{"compound": "PtRh₄Sr₂B₄", "space_group": "#69", "method": "r2SCAN", "volume per atom [A^3/atom]": 14.4}
{"compound": "La2Pd6Sb", "space_group": "C2/m", "method": "r2SCAN", "volume per atom [A^3/atom]": 20.1}